First-principles data

crystal & symmetry & system & theory & remark & result \\
\hline
amorphous In-Ga oxide (In:Ga = 1:1) & - & O atom (bonded to 2 In and 2 Ga; 3.42 Å from the defect) at interstitial H (charge +1; as a hydroxyl; nearest metals In at 2.5 Å, Ga at 2.5 Å, Ga at 2.7 Å, Ga at 3.1 Å and Ga at 3.1 Å) & HSE06 on r2SCAN geometries & such values missed their lab check; a learned potential made the glass; includes a lasting rearrangement of the glass & ¹⁷O quadrupolar coupling constant C_Q 3.43 MHz \\
β-Si$_3$N$_4$(0001) surface with 6.0 NH$_2$/nm² and 6.0 NH/nm² & - & reaction N-H* + N-ZnEt* → (N)2Zn* + C2H6 (later ligand exchange; following N-H* + ZnEt2 → N-ZnEt* + C2H6; the grafted Zn is bonded to one N and one NH2 of the surface), in-plane supercell area of 1.50 nm² & r2SCAN+rVV10 & not checked against measurements; may be largely strain & reaction energy to the separated products 0.78 eV; ΔE$_{rxn}$ to the adsorbed products, prior to product desorption 0.56 eV; desorption energy of the gaseous byproduct 0.22 eV \\
SiO$_2$(101) (α-cristobalite, 4.9 single silanols/nm²) & - & band of the O-H stretch of weakly hydrogen-bonded OH bonded to Si (the lower in wavenumber of 2 such; one mode per cell) at the reacting site after the step Sn-O-H* + HfCl4 → Sn-O-HfCl3* + HCl (earlier: SnCl4 binds at O-H and loses Cl as HCl, then H2O replaces the grafted group's Cl with OH, releasing HCl (three times)), in-plane cell area of 1.6 nm² & rev-vdW-DF2 & such values missed their lab check in r2SCAN+rVV10; the product may have lower forms & harmonic frequency 3553 1/cm \\
cubic yttrium sesquioxide & Ia$\bar{3}$ & Si$_{Y}$-Hf$_{Y}$ pair, 0 charge state, on the yttrium site with 6 oxygen neighbors between 2.25 and 2.33 Å & r2SCAN & such values missed their lab check & initial-state chemical shift of the oxygen 1s binding energy for one atom 2.0 Å from the centre of the defect, referenced to the perfect lattice -0.16 eV; initial-state O 1s BE shift vs. pristine bulk (one atom at 2.1 Å from the defect center, lower-valued of 2 distinct environments there) 0.70 eV; O 1s BE(defective) − BE(pristine), initial state only, single atom, higher-valued of 2 kinds of site at 2.1 Å from the defect centre 0.78 eV; initial-state chemical shift of the oxygen 1s binding energy for one atom 2.2 Å from the centre of the defect, referenced to the perfect lattice -0.38 eV; initial-state chemical shift of the oxygen 1s binding energy for one atom 2.6 Å from the centre of the defect, referenced to the perfect lattice 0.75 eV; initial-state chemical shift of the oxygen 1s binding energy for one atom 3.0 Å from the centre of the defect, referenced to the perfect lattice -0.63 eV \\
zircon-type hafnium(IV) silicate & - & Si$_{Hf}$-N$_{O}$ pair, charge 0, spin 1/2, about Cs symmetry, nucleus: Si with 3 O at 1.63 to 1.64 Å and 1 N at 1.78 Å, 1.78 Å from the atom with the most spin & r2SCAN on HSE06 geometries & - & Voronoi spin population of the atom 0.009 electrons \\
TiN & Fm-3m & free-standing 1.84 nm diameter [110] nanowire, 84 atoms per repeat, as Ti42N42, 300 K, current along the wire & r2SCAN & not checked against measurements; magnetic here, unlike the bulk, perhaps spuriously; the k-mesh may miscount a channel & ballistic Landauer conductance at μ − E$_F$ = -0.2 eV 13.0 G₀; ballistic Landauer conductance at μ − E$_F$ = -0.1 eV 11.2 G₀; ballistic Landauer conductance at μ − E$_F$ = +0.1 eV 14.7 G₀; ballistic Landauer conductance at μ − E$_F$ = +0.2 eV 16.4 G₀ \\
CHCHCHCC on the Al-terminated (10$\bar{1}$1) surface of Ni$_2$Al$_3$ & - & - & rev-vdW-DF2 & - & q$_{ads}$ (Bader) -3.72 e; ΔΦ$_{ads}$ at an area of 1.21 nm² per adsorbate 0.06 eV; highest unscaled harmonic adsorbate frequency ω$_{max}$ 2998 1/cm \\
NbSi$_2$ (niobium disilicide) & P6$_2$22 & vacancy-assisted Ge migration, Si-site species + V_Si pair, chemical-potential range cut off by elemental precipitation or spontaneous vacancies, stability against other compounds not imposed & RPBE on r2SCAN geometries & the same calculation in r2SCAN missed its lab check; diffusion in real samples may be far faster & Q with thermal equilibrium vacancies (Nb-rich limit) 2.14 eV; Q with thermal equilibrium vacancies (Si-rich limit) 2.93 eV \\
N_O near the a-Al$_2$O$_3$/a-InGaZn$_4$O$_7$ interface & - & site with 1 Al, 1 Ga and 2 Zn neighbors in amorphous Al$_2$O$_3$, 0.3 Å away from interface 1 & HSE06 & one site in one model & total spin magnetization in charge state -1 0.00 μB; d$_{min}$ of the N atom (bond to Ga, q = -1) 1.859 Å; partial charge of the nitrogen atom from intrinsic atomic orbitals, charge state -1 -1.32 e \\
a-Ga-Zn-O (cation ratio Ga:Zn = 1:1) & - & O atom (bonded to 2 Ga and 1 Zn at 1.84 to 1.99 Å) (the lower in coupling of 2 such), defect-free quenched configuration #6 & r2SCAN with semicore states & such values missed their lab check; a learned potential made the glass & ¹⁷O quadrupolar coupling constant C_Q 5.09 MHz \\
GaN (gallium mononitride) & - & V$_{Ga}$-Ca$_{Ga}$ pair, N↑ − N↓ equivalent to 1 μB at q = -1 and 2 μB at q = -2, higher-lying local minimum at q = -2 & HSE06 & one charge is never the lowest (negative U); the pair isn't bound at some charges; from an extrapolated curve; such values missed their lab check & E$_{rel}$ (q = -2, from the q = -1 geometry) 1.01 eV; HR factor, q = -2, starting at the q = -1 geometry 33 \\
Re5 cluster adsorbed on monolayer WS$_2$ & - & most stable cluster geometry obtained, surface reaction not included & PBEsol & the same calculation in r2SCAN+rVV10 missed its lab check; the intact adatom is only metastable & energy gain per atom on clustering of isolated adatoms (positive if clustering is favourable) 3.30 eV \\
AlSb (aluminium antimonide) & - & W$_{Al}$, q = +1, S = 2/2, without phonon–carrier scattering, n$_{def}$ = 1×10²⁰ cm⁻³ & r2SCAN + T-matrix and Boltzmann transport & this method missed its lab check on dopants that give free carriers; the defect's scattering is probably a little low; leaves out scattering by the defect's spin or reorientation & mean phonon-defect scattering rate τ⁻¹ at a frequency of 0.5 THz 0.16 ns⁻¹; mean phonon-defect scattering rate τ⁻¹ at a frequency of 1 THz 4.6 ns⁻¹; mean phonon-defect scattering rate τ⁻¹ at a frequency of 1.5 THz 85 ns⁻¹; mean phonon-defect scattering rate τ⁻¹ at a frequency of 2 THz 58 ns⁻¹; mean phonon-defect scattering rate τ⁻¹ at a frequency of 3 THz 50 ns⁻¹ \\
bixbyite diindium trioxide & - & B$_{In}$, C2-symmetric In site, charge +3, 1 unpaired electron, B relaxed off the site, no free-carrier scattering, 1e20 defects/cm³, 300 K, relaxation-time approximation & PBEsol (partly with r2SCAN force constants) + T-matrix and Boltzmann transport & the same calculation in r2SCAN missed its lab check on dopants that give free carriers; the defect's scattering is probably a little low; leaves out scattering by the defect's spin or reorientation; rough, as an atom is too loosely held to be harmonic & 50% accumulation frequency of the lattice thermal conductivity 1.1 THz; Λ$_{ph}$ at 50% cumulative κ$_{ph}$ 170 nm \\
the gas-phase protolysis WBr2F3 + HF → WBrF4 + HBr & - & - & ωB97X-D3(BJ) & - & length of the reacting W–Br bond in the first reactant 2.37 Å; BO_Mayer(W–Br) of the reacting bond in reactant 1 1.24; Hirshfeld charge q_W in reactant 1 0.71 e; separation between the H and F atoms of the second reactant's reacting bond 0.93 Å; MBO of the reacting H–F bond in reactant 2 0.97 \\
the gas-phase dissociation TePhCl → TePh + Cl & - & - & B2GP-PLYP-D3(BJ)//ωB97X-D3(BJ) & not checked against measurements & BDE at 0 K 2.55 eV \\